Relaxed structures from a DFT study of Cd on Zn's site at the Te core of the 30° Shockley partial in ZnTe (F-43m)

They can include metastable forms and reference structures, such as a clean host or a free molecule. Learned potentials proposed many of the starting structures, and made any amorphous part.

The defect in the dipole's cell (CdTe288Zn287, charge +2), relaxed in r2SCAN:
576
Lattice="23.1802 -21.2111 1.0321 21.8721 21.2111 -1.1864 0 0 17.2967" pbc="T T T"
Te 11.891 10.149 -0.566
Zn 14.4 11.011 -0.451
Zn 29.385 11.045 -0.523
Te 29.38 13.672 -0.48
Te 16.926 6.589 -0.392
Zn 19.426 7.474 -0.351
Zn 26.924 7.515 -0.408
Te 19.411 10.125 -0.379
Te 26.903 10.15 -0.426
Zn 21.908 11.013 -0.373
Te 14.423 13.674 -0.442
Zn 16.937 14.54 -0.361
Zn 24.418 14.552 -0.375
Zn 24.515 3.975 -0.265
Te 24.449 6.614 -0.347
Te 21.923 13.662 -0.346
Te 24.462 17.2 -0.295
Zn 19.514 18.094 -0.252
Te 27.227 -0.454 -0.061
Zn 22.222 0.438 -0.083
Zn 29.662 0.501 -0.076
Te 17.419 -3.986 0.149
Zn 27.425 -3.105 0.145
Te 15.005 -7.523 0.349
Te 32.583 -3.909 0.277
Zn 12.441 -3.146 0.338
Zn 32.565 -6.601 0.374
Zn 10.001 -6.679 0.583
Te 9.98 -4.06 0.654
Te 40.176 -4.013 0.75
Zn 35.124 -3.138 0.652
Zn 5.085 -3.12 0.84
Te 42.844 -0.46 0.924
Te 5.197 -0.469 1.011
Te 35.366 -0.451 0.952
Zn 40.376 0.451 0.969
Zn 2.74 0.465 1.057
Te 40.556 3.095 1.182
Zn 5.471 3.989 1.312
Zn 35.691 4.093 1.333
Te 35.677 6.703 1.405
Zn 33.168 0.727 1.541
Zn 8.092 7.518 1.498
Te 33.181 3.285 1.599
Zn 30.652 7.571 1.612
Te 30.648 10.19 1.624
Te 10.786 2.955 1.72
Te 13.162 6.598 1.671
Te 28.189 6.642 1.749
Te 15.657 10.132 1.722
Zn 25.651 11.028 1.745
Zn 28.148 14.555 1.701
Zn 13.235 3.941 1.752
Zn 28.223 4.012 1.823
Te 20.696 6.604 1.821
Zn 15.666 7.474 1.758
Zn 23.185 7.492 1.812
Te 23.162 10.137 1.788
Zn 18.161 11.008 1.779
Te 18.182 13.663 1.801
Te 25.657 13.67 1.776
Zn 20.686 14.549 1.822
Te 18.277 3.073 1.871
Te 25.777 3.083 1.906
Zn 20.766 3.958 1.899
Te 20.743 17.201 1.901
Zn 23.247 18.105 1.885
Te 15.986 -0.471 2.082
Te 23.488 -0.454 2.096
Te 30.963 -0.441 2.113
Zn 11.206 0.329 2.109
Zn 18.463 0.434 2.056
Zn 25.955 0.446 2.082
Te 26.131 -18.102 2.302
Zn 21.187 -17.209 2.316
Te 21.164 -3.977 2.263
Te 28.729 -3.965 2.335
Zn 16.158 -3.108 2.305
Zn 23.651 -3.099 2.256
Te 21.253 -14.566 2.391
Te 28.755 -14.57 2.409
Zn 23.757 -13.679 2.376
Te 23.775 -11.028 2.394
Zn 26.279 -10.153 2.417
Zn 18.782 -10.143 2.428
Te 18.747 -7.503 2.401
Te 26.267 -7.497 2.377
Zn 21.237 -6.623 2.355
Zn 28.771 -6.632 2.433
Zn 31.239 -3.117 2.387
Zn 16.308 -13.652 2.477
Te 16.288 -11.023 2.511
Te 31.295 -11.032 2.515
Zn 13.75 -6.669 2.523
Te 13.704 -4.04 2.471
Zn 33.81 -10.175 2.612
Te 33.826 -7.496 2.56
Zn 11.277 -10.171 2.675
Te 11.265 -7.549 2.715
Zn 36.347 -6.665 2.747
Te 36.399 -3.994 2.818
Zn 8.788 -3.122 2.859
Zn 38.937 -3.128 2.916
Te 6.302 -4.019 2.975
Te 8.854 -0.49 3.041
Te 39.102 -0.466 3.112
Zn 36.67 0.503 3.137
Zn 44.098 0.453 3.104
Te 1.52 -0.451 3.219
Zn 6.438 0.504 3.161
Zn 39.356 4.013 3.358
Te 6.783 3.122 3.454
Te 36.851 3.123 3.468
Zn 34.427 7.567 3.589
Zn 9.357 3.966 3.687
Te 9.352 6.616 3.671
Zn 31.885 4.121 3.78
Te 31.923 6.724 3.758
Zn 11.877 7.462 3.812
Te 11.883 10.136 3.762
Zn 29.387 11.048 3.802
Te 29.388 13.676 3.845
Te 14.539 3.066 3.949
Te 16.939 6.606 3.938
Zn 26.924 7.516 3.915
Te 19.416 10.135 3.946
Te 26.905 10.151 3.898
Zn 14.393 11.002 3.875
Te 14.42 13.667 3.884
Zn 24.423 14.561 3.95
Te 29.486 3.119 3.99
Zn 17.026 3.96 4.027
Te 24.448 6.614 3.976
Zn 19.436 7.486 3.977
Zn 21.913 11.02 3.952
Te 21.927 13.669 3.979
Zn 16.933 14.536 3.964
Te 24.473 17.21 4.03
Te 22.04 3.077 4.077
Zn 24.512 3.974 4.057
Zn 19.51 18.091 4.072
Te 19.735 -0.455 4.238
Zn 22.212 0.437 4.235
Zn 29.664 0.501 4.25
Te 27.23 -0.454 4.265
Zn 14.815 0.448 4.261
Te 24.931 -3.975 4.434
Zn 19.896 -3.097 4.413
Te 12.386 -0.52 4.386
Te 22.403 -18.11 4.473
Zn 24.91 -17.208 4.473
Te 24.998 -14.561 4.537
Te 22.498 -7.5 4.521
Zn 24.995 -6.627 4.527
Te 17.418 -3.988 4.472
Zn 27.425 -3.104 4.47
Te 17.522 -14.563 4.625
Zn 20.021 -13.673 4.561
Zn 27.514 -13.689 4.575
Te 20.024 -11.03 4.585
Te 27.537 -11.03 4.587
Zn 22.522 -10.148 4.554
Te 30.055 -7.487 4.614
Zn 17.488 -6.63 4.564
Te 32.582 -3.911 4.602
Zn 12.458 -3.145 4.634
Zn 15.035 -10.157 4.685
Zn 30.048 -10.158 4.671
Te 15.006 -7.527 4.678
Zn 32.564 -6.604 4.699
Te 12.537 -11.024 4.821
Zn 10.017 -6.692 4.9
Te 10.01 -4.069 4.966
Zn 35.124 -3.139 4.976
Te 40.173 -4.016 5.074
Zn 5.097 -3.099 5.155
Te 42.833 -0.462 5.246
Te 35.367 -0.452 5.277
Te 5.258 -0.447 5.333
Zn 10.075 0.379 5.324
Zn 40.368 0.452 5.291
Zn 2.78 0.463 5.395
Te 40.551 3.095 5.507
Zn 5.528 3.982 5.626
Zn 35.691 4.092 5.657
Te 35.677 6.701 5.729
Te 10.587 2.989 5.83
Zn 8.112 7.467 5.845
Zn 33.169 0.727 5.866
Te 33.181 3.285 5.923
Zn 30.652 7.571 5.936
Te 30.649 10.191 5.948
Zn 13.144 3.854 6.04
Te 13.127 6.538 5.994
Te 15.643 10.108 6.047
Zn 28.145 14.554 6.024
Zn 28.223 4.012 6.146
Te 20.702 6.607 6.146
Te 28.189 6.642 6.073
Zn 15.635 7.443 6.082
Zn 23.189 7.494 6.137
Te 23.163 10.138 6.112
Zn 18.148 10.995 6.104
Zn 25.652 11.027 6.068
Te 18.176 13.653 6.125
Te 25.656 13.668 6.1
Zn 20.681 14.543 6.146
Te 18.298 3.073 6.209
Te 25.776 3.083 6.228
Zn 20.781 3.963 6.231
Te 20.739 17.196 6.224
Zn 23.243 18.102 6.206
Te 16.037 -0.473 6.436
Te 23.483 -0.454 6.416
Te 30.964 -0.441 6.438
Zn 18.502 0.435 6.399
Zn 25.951 0.446 6.403
Te 26.173 -18.103 6.617
Zn 21.18 -17.207 6.642
Te 21.164 -3.977 6.585
Zn 16.159 -3.118 6.632
Zn 23.65 -3.098 6.579
Te 21.25 -14.564 6.715
Te 28.762 -14.576 6.744
Zn 23.753 -13.674 6.699
Te 23.772 -11.025 6.718
Zn 26.276 -10.151 6.739
Te 18.746 -7.502 6.725
Te 26.266 -7.495 6.7
Zn 21.237 -6.623 6.678
Te 28.728 -3.963 6.659
Zn 31.239 -3.117 6.711
Zn 16.308 -13.654 6.801
Te 31.303 -11.068 6.844
Te 16.289 -11.026 6.835
Zn 18.782 -10.142 6.752
Zn 13.75 -6.655 6.846
Zn 28.769 -6.628 6.755
Te 13.698 -4.028 6.799
Zn 33.806 -10.18 6.938
Te 33.823 -7.501 6.885
Zn 11.278 -10.165 7.002
Te 11.265 -7.542 7.047
Zn 36.345 -6.668 7.072
Te 36.398 -3.996 7.142
Zn 8.788 -3.157 7.142
Zn 38.936 -3.129 7.24
Te 6.295 -4.021 7.295
Te 8.945 -0.57 7.431
Te 39.103 -0.467 7.438
Zn 44.088 0.456 7.417
Te 1.506 -0.452 7.527
Zn 6.508 0.438 7.538
Zn 36.67 0.502 7.463
Zn 39.353 4.013 7.683
Te 6.777 3.073 7.798
Te 36.849 3.123 7.793
Zn 34.427 7.566 7.913
Zn 9.355 3.825 7.998
Te 9.364 6.525 8.015
Zn 31.884 4.121 8.105
Te 31.923 6.724 8.083
Zn 11.865 7.445 8.133
Te 11.878 10.121 8.083
Zn 29.386 11.043 8.125
Zn 26.925 7.515 8.24
Te 26.903 10.149 8.223
Zn 14.388 10.995 8.197
Te 14.417 13.662 8.207
Te 29.382 13.669 8.168
Te 14.478 3.034 8.251
Te 29.485 3.119 8.314
Zn 16.978 3.934 8.334
Te 16.925 6.587 8.257
Te 24.45 6.614 8.302
Zn 19.425 7.473 8.298
Te 19.41 10.125 8.269
Zn 21.908 11.013 8.276
Te 21.923 13.663 8.302
Zn 16.931 14.534 8.287
Zn 24.419 14.555 8.273
Te 22.05 3.077 8.405
Zn 24.52 3.975 8.383
Te 24.465 17.203 8.352
Zn 19.511 18.091 8.395
Zn 14.697 0.395 8.538
Te 12.251 -0.584 8.583
Te 19.755 -0.458 8.576
Te 27.227 -0.453 8.588
Zn 22.227 0.437 8.567
Zn 29.661 0.501 8.573
Zn 19.901 -3.101 8.739
Te 22.41 -18.108 8.789
Zn 24.923 -17.208 8.778
Te 22.497 -7.499 8.846
Te 17.424 -3.99 8.798
Te 24.93 -3.975 8.758
Zn 27.424 -3.103 8.794
Te 24.995 -14.56 8.856
Zn 20.02 -13.672 8.886
Zn 27.506 -13.681 8.894
Te 20.023 -11.029 8.91
Te 27.535 -11.025 8.907
Zn 22.521 -10.147 8.88
Te 30.054 -7.486 8.933
Zn 17.49 -6.631 8.891
Zn 24.994 -6.627 8.851
Te 32.582 -3.912 8.926
Te 17.521 -14.562 8.95
Zn 15.037 -10.159 9.008
Zn 30.047 -10.156 8.981
Te 15.008 -7.529 8.997
Zn 32.564 -6.605 9.022
Zn 12.444 -3.15 8.99
Te 12.539 -11.026 9.144
Zn 10.005 -6.688 9.233
Te 9.985 -4.07 9.302
Zn 35.123 -3.14 9.301
Te 40.173 -4.018 9.398
Zn 5.088 -3.108 9.484
Te 5.201 -0.454 9.645
Te 35.365 -0.453 9.601
Te 42.84 -0.462 9.57
Zn 40.373 0.451 9.616
Zn 2.74 0.47 9.699
Te 40.554 3.094 9.828
Zn 5.506 3.988 9.942
Zn 35.69 4.093 9.982
Te 35.677 6.702 10.054
Zn 8.099 7.487 10.13
Zn 33.168 0.727 10.19
Te 10.694 2.996 10.211
Te 33.181 3.285 10.248
Te 13.154 6.589 10.32
Zn 30.652 7.571 10.261
Te 30.648 10.19 10.273
Zn 28.148 14.555 10.346
Zn 13.179 3.93 10.369
Te 28.19 6.642 10.398
Zn 15.66 7.467 10.406
Te 15.652 10.126 10.37
Te 23.162 10.136 10.436
Zn 18.156 11.004 10.427
Zn 25.651 11.028 10.392
Te 18.18 13.66 10.449
Te 25.656 13.67 10.424
Te 18.284 3.07 10.516
Zn 20.771 3.958 10.547
Zn 28.225 4.012 10.472
Te 20.696 6.603 10.469
Zn 23.185 7.492 10.46
Zn 20.683 14.547 10.47
Te 20.741 17.199 10.547
Zn 23.245 18.105 10.529
Te 25.778 3.083 10.556
Te 15.989 -0.474 10.729
Te 23.489 -0.455 10.746
Zn 11.155 0.369 10.703
Zn 18.465 0.431 10.703
Zn 25.956 0.447 10.731
Te 30.963 -0.441 10.761
Te 26.157 -18.099 10.936
Te 21.165 -3.978 10.913
Zn 23.651 -3.099 10.905
Zn 21.183 -17.208 10.959
Te 21.251 -14.565 11.038
Zn 23.755 -13.676 11.022
Te 23.773 -11.026 11.041
Te 26.266 -7.496 11.024
Zn 21.237 -6.623 11.004
Te 28.728 -3.964 10.982
Zn 16.161 -3.111 10.953
Zn 31.238 -3.117 11.034
Te 28.754 -14.57 11.055
Zn 16.307 -13.652 11.126
Zn 26.277 -10.152 11.063
Zn 18.782 -10.143 11.078
Te 18.747 -7.503 11.051
Zn 28.77 -6.63 11.077
Te 13.71 -4.05 11.116
Te 31.299 -11.056 11.152
Te 16.288 -11.024 11.16
Te 33.824 -7.503 11.207
Zn 13.752 -6.677 11.17
Zn 11.278 -10.173 11.325
Zn 33.808 -10.183 11.258
Te 11.266 -7.551 11.367
Zn 36.345 -6.669 11.395
Te 36.399 -3.997 11.466
Zn 8.789 -3.129 11.501
Te 6.301 -4.018 11.617
Zn 38.936 -3.13 11.564
Te 8.843 -0.495 11.675
Zn 44.095 0.453 11.747
Te 39.102 -0.467 11.76
Zn 6.429 0.505 11.806
Zn 36.67 0.502 11.785
Te 1.517 -0.451 11.859
Zn 39.356 4.013 12.005
Te 6.773 3.121 12.104
Te 36.851 3.123 12.116
Zn 34.427 7.567 12.239
Zn 9.349 3.968 12.258
Te 9.349 6.618 12.317
Zn 31.885 4.121 12.43
Te 31.923 6.725 12.407
Te 11.883 10.135 12.41
Zn 29.387 11.05 12.45
Zn 11.874 7.461 12.461
Te 26.905 10.151 12.546
Zn 14.393 11.001 12.524
Te 14.42 13.666 12.532
Te 29.387 13.678 12.492
Te 14.53 3.063 12.561
Te 29.487 3.119 12.64
Te 16.936 6.603 12.585
Te 24.448 6.614 12.625
Zn 19.434 7.483 12.625
Zn 26.924 7.516 12.564
Te 19.415 10.132 12.593
Zn 21.911 11.018 12.6
Te 21.925 13.666 12.626
Zn 16.933 14.536 12.612
Zn 24.421 14.558 12.598
Te 22.04 3.077 12.726
Zn 17.018 3.956 12.66
Zn 24.512 3.974 12.706
Te 24.466 17.206 12.677
Zn 19.511 18.091 12.72
Te 19.733 -0.455 12.888
Te 27.23 -0.454 12.914
Zn 14.804 0.447 12.903
Zn 22.211 0.437 12.884
Zn 29.664 0.501 12.898
Te 12.379 -0.529 12.975
Te 22.401 -18.11 13.111
Zn 24.907 -17.207 13.097
Te 17.418 -3.988 13.122
Te 24.931 -3.975 13.084
Zn 19.896 -3.096 13.063
Zn 27.425 -3.104 13.118
Te 24.997 -14.56 13.181
Zn 20.021 -13.673 13.209
Zn 27.513 -13.686 13.22
Te 20.024 -11.03 13.234
Te 27.537 -11.028 13.231
Zn 22.522 -10.148 13.204
Te 22.498 -7.5 13.171
Zn 17.488 -6.629 13.214
Zn 24.995 -6.627 13.176
Te 32.582 -3.911 13.248
Te 17.522 -14.562 13.274
Zn 15.036 -10.158 13.335
Zn 30.048 -10.159 13.302
Te 15.007 -7.528 13.328
Te 30.055 -7.487 13.255
Zn 32.564 -6.604 13.344
Zn 12.458 -3.147 13.269
Te 12.538 -11.024 13.471
Zn 10.016 -6.687 13.549
Te 10.008 -4.064 13.615
Zn 35.124 -3.139 13.624
Te 40.173 -4.017 13.722
Zn 5.09 -3.11 13.798
Te 35.368 -0.452 13.925
Te 42.835 -0.462 13.893
Zn 10.085 0.358 13.945
Zn 40.37 0.452 13.939
Te 5.24 -0.46 13.966
Zn 2.768 0.461 14.038
Te 40.554 3.095 14.153
Zn 5.483 3.99 14.249
Te 10.64 2.957 14.342
Zn 35.692 4.092 14.306
Te 35.678 6.701 14.378
Zn 33.17 0.727 14.515
Zn 8.103 7.498 14.478
Te 33.182 3.285 14.572
Te 13.126 6.539 14.642
Zn 30.652 7.573 14.584
Te 30.648 10.193 14.596
Zn 13.168 3.853 14.664
Te 28.189 6.643 14.721
Zn 15.634 7.443 14.73
Te 15.645 10.109 14.695
Zn 25.652 11.028 14.716
Te 25.656 13.669 14.748
Zn 28.146 14.558 14.672
Te 18.289 3.074 14.85
Zn 28.222 4.013 14.795
Te 20.701 6.606 14.794
Zn 23.188 7.494 14.785
Te 23.163 10.137 14.76
Zn 18.15 10.995 14.752
Te 18.177 13.654 14.774
Zn 20.681 14.543 14.794
Te 25.775 3.083 14.878
Zn 20.774 3.962 14.876
Te 20.739 17.196 14.872
Zn 23.242 18.102 14.855
Zn 18.493 0.436 15.045
Te 16.026 -0.469 15.081
Te 23.482 -0.454 15.065
Te 30.965 -0.441 15.086
Zn 25.951 0.446 15.053
Te 21.163 -3.977 15.235
Zn 23.65 -3.098 15.228
Te 26.141 -18.103 15.251
Zn 21.184 -17.208 15.286
Zn 23.755 -13.676 15.346
Te 26.267 -7.496 15.348
Zn 21.237 -6.623 15.327
Te 28.729 -3.964 15.306
Zn 16.154 -3.114 15.279
Te 21.251 -14.565 15.362
Te 28.759 -14.571 15.388
Te 23.774 -11.027 15.366
Zn 26.278 -10.151 15.386
Zn 18.783 -10.142 15.402
Te 18.746 -7.502 15.375
Zn 28.771 -6.63 15.4
Te 13.693 -4.023 15.442
Zn 31.239 -3.117 15.359
Zn 16.309 -13.653 15.451
Te 16.29 -11.025 15.485
Te 31.299 -11.044 15.482
Te 33.825 -7.494 15.532
Zn 13.748 -6.651 15.493
Zn 33.808 -10.172 15.583
Zn 11.277 -10.162 15.65
Te 11.263 -7.538 15.696
Zn 36.347 -6.664 15.719
Te 36.4 -3.993 15.79
Zn 8.786 -3.139 15.791
Te 6.295 -4.017 15.942
Zn 38.938 -3.127 15.888
Te 8.936 -0.547 16.066
Te 39.105 -0.465 16.087
Zn 36.672 0.503 16.111
Zn 44.089 0.456 16.066
Te 1.506 -0.453 16.177
Zn 6.47 0.404 16.176
Zn 39.357 4.013 16.331
Te 6.636 3.035 16.432
Te 36.852 3.123 16.441
Zn 34.427 7.567 16.561
Cd 9.362 3.784 16.689
Te 9.367 6.645 16.664
Te 31.923 6.725 16.73
Zn 31.884 4.122 16.753
Zn 11.885 7.48 16.78
Te 14.476 3.038 16.898
Te 29.485 3.119 16.963
Zn 16.977 3.935 16.979
Te 22.044 3.077 17.052
Te 12.245 -0.58 17.24
Te 19.749 -0.455 17.223
Zn 14.689 0.398 17.187
Te 22.405 -18.108 17.438
Zn 24.916 -17.208 17.428
Te 24.931 -3.975 17.407
Zn 19.898 -3.099 17.387
Te 24.996 -14.561 17.505
Zn 20.023 -13.673 17.534
Zn 27.506 -13.681 17.543
Zn 22.524 -10.149 17.528
Te 22.498 -7.5 17.494
Zn 17.488 -6.627 17.539
Zn 24.996 -6.628 17.5
Te 17.523 -14.563 17.599
Te 20.026 -11.03 17.558
Te 27.536 -11.024 17.556
Zn 30.046 -10.149 17.629
Te 30.054 -7.48 17.581
Zn 15.035 -10.154 17.656
Te 12.538 -11.024 17.791
